First-principles data

Within r2SCAN+D3(BJ)-ATM, a (100)-oriented surface of tetragonal O4SiSn [P-421m] (8.9 Å thick film) is found to have an ionization potential of 8.01 eV.